First-principles data

the gas-phase ion-pair formation e⁻ + Se(NHMe)(NEtMe) → Se(NHMe)⁻ + NEtMe⁺ (rearranged) + e⁻ was studied in B2GP-PLYP-D3(BJ)//ωB97X-D3(BJ) (remark: not checked against measurements), where its thermochemical threshold energy at 0 K equals 5.70 eV.

Within RPBE on rescaled rev-vdW-DF2 geometries, subsurface interstitial O under the N-terminated ε-TaN(10-11) surface (least tightly bound of 4 adsorbed O per cell (4.8 per nm²), incorporated at its most favorable site 2.15 to 4.3 Å into the slab, with the others kept on the surface) (remark: the same calculation in rev-vdW-DF2 missed its lab check on pure metals) is found to have an energy relative to O on the surface of 1.35 eV.

Within PBEsol on rescaled r2SCAN geometries, the bound P–vacancy pair, with the vacancy on the Co site, in cubic intermetallic CoAl [Pm-3m] (8 Al and 6 Co around P, counting Co vacancy formation relative to pure Co, P supplied by PH3 with loss of H2) (remark: not checked against measurements; run without spin, though r2SCAN would give the crystal moments) is found to have a solution energy (without zero-point energy) of 2.28 eV and a solution energy (with zero-point energy from r2SCAN) of 2.09 eV.

An O atom (neighbours In at 2.07 Å (which has 6 O), In at 2.10 Å (4 O), In at 2.11 Å (5 O); 2.62 Å from the defect) at an O vacancy holding one H (charge -1; as H on metal; the missing O was bonded to 4 In; nearest metals In at 1.7 Å, In at 2.3 Å, In at 2.4 Å, In at 2.7 Å and In at 3.2 Å) in amorphous ternary oxide containing indium and gallium in a mole ratio of 3 to 1 was studied in LAK on r2SCAN geometries (remark: such values missed their lab check; a learned potential made the glass; it may ionize in a larger cell; metals trap two of the electrons, and in HSE06 such forms are almost never as stable as charge +1), where its quadrupole coupling C_Q of ¹⁷O equals 3.82 MHz and its field-gradient asymmetry η equals 0.71.

Within r2SCAN+rVV10//rev-vdW-DF2, CHNH2_ads → CNH2_ads + H_ads on silicon-terminated Mo5Si3(110) (remark: the same calculation in rev-vdW-DF2 missed its lab check) is found to have an activation barrier from the adsorbed reactant of 0.72 eV.

the oxidative addition reaction Rh(acac)(g) + HBr(g) → RhH(acac)Br(g) (acac: acetylacetonate) was studied in PW6B95-D3(BJ)//ωB97X-D3(BJ) (remark: the same calculation in ωB97M-V missed its lab check on transition metals' reaction enthalpies; a ground state's spin is unsure), where its reaction enthalpy at 298 K equals -174.9 kJ/mol.

A Cu atom (in C8H17Cu2N2; bonded to N and Cu, and to O of the surface; one of 2 alike) of the adsorbed product of the step O-H* + [Cu(iPr-amd)]2 → O-Cu2(iPr-amd)* + HiPr-amd (iPr-amd = N,N'-diisopropylacetamidinato) on hydroxylated α-Al2O3(0001), with 15.3 bridging OH per nm² (coverage 0.73 per nm²) was studied in r2SCAN ΔSCF on r2SCAN+rVV10 geometries (remark: not checked against measurements; the product may have lower forms; less sure for a transition metal in a compound), where its core-level Cu 2p3/2 binding-energy shift (relative to Cu bonded to 2 N in gaseous [Cu(iPr-amd)]2) equals -0.86 eV, its initial-state part of the Cu 2p3/2 shift (relative to Cu bonded to 2 N in gaseous [Cu(iPr-amd)]2) equals -0.29 eV and its final-state (screening) part of the Cu 2p3/2 shift (relative to Cu bonded to 2 N in gaseous [Cu(iPr-amd)]2) equals -0.57 eV.

The band of the O-H stretch of OH bonded to Si (one mode per cell) at the reacting site after the step O-HfCl3* + HCOOH → O-HfCl2(O2CH)* + HCl (earlier: HfCl4 binds at O-H and loses Cl as HCl) on SiO2(101) (α-cristobalite, 4.9 single silanols/nm²) (cell area 1.6 nm²) was studied in r2SCAN+rVV10 (remark: such values missed their lab check in r2SCAN+rVV10; the product may have lower forms), where its harmonic wavenumber equals 3822 cm-1, its anharmonic wavenumber (Morse estimate) equals 3635 cm-1 and its harmonic wavenumber with D in place of H equals 2783 cm-1.

Within HSE06 on r2SCAN geometries, c-SrTiO3:La (Pm-3m) with La_Sr on 6.25% of Sr sites, 1.0×10²¹ cm⁻³ (periodic dopants in the neutral charge state, lattice vectors of the r2SCAN-relaxed undoped host, spin-orbit effects omitted) (remark: this method missed its lab check; forms that distort the whole host were lower) is found to have an optical effective mass (undoped host with as many electrons in rigid bands) of 0.692 m_e and a unscreened plasma energy (undoped host with as many electrons in rigid bands) of 1.45 eV.

one Na adatom on free-standing monolayer 1H-MoS2 with two S vacancies, one per face at the closest possible separation, under 6% biaxial tensile strain (adsorption site, 79-atom periodic sheet) was studied in r2SCAN+rVV10, where its highest filled level relative to the vacuum (on the atom's side) equals -5.33 eV and its lowest empty level relative to the vacuum (on the atom's side) equals -4.86 eV.

Within r2SCAN-D4/SMD//B3LYP-D4, the aqueous cleavage of the Si-O bond of Si(OSiH3)F2-OSiH3 (a cluster model of SiO2) by H3PO4 (6 further explicit waters, etchant at 1 mol/L, an alternative to the lowest path found, associative path) (remark: this method missed its lab check) is found to have a Gibbs energy barrier at 25 °C (largest rise from the reactants or any minimum reached first) of 64.7 kJ/mol.

An In atom (with a share of the trapped electrons; neighbours O at 2.15, 2.15, 2.16 and 2.32 Å; nearest metal Ga at 2.96 Å; 1.74 Å from the defect) at an O vacancy (charge 0; the missing O was bonded to 3 In and 1 Ga; nearest metals In at 1.7 Å, Ga at 1.8 Å, In at 2.2 Å, In at 2.6 Å and Ga at 3.0 Å) in amorphous ternary oxide containing indium and gallium in a mole ratio of 1 to 1 was studied in HSE06 ΔSCF on r2SCAN geometries (remark: not checked against measurements; a learned potential made the glass), where its core-level In 3d binding-energy shift (relative to its element's mean in the defect-free film) equals -0.92 eV.